DFT results

formula & space group & system & theory & mean nearest-neighbour distance [Å] & slab thickness between the outermost nuclei [Å] & shortest nearest-neighbor distance [Å] \\
\hline
LaZn2 & Imma & (110) surface, 5.9 Å film & GGA-PBEsol & 2.713 & 5.001 & 2.560 \\
VW$_2$Si$_6$ & Immm, no. 71 & (110) slab, 8.8 Å thick & GGA-PBEsol & 2.526 & 7.702 & 2.483 \\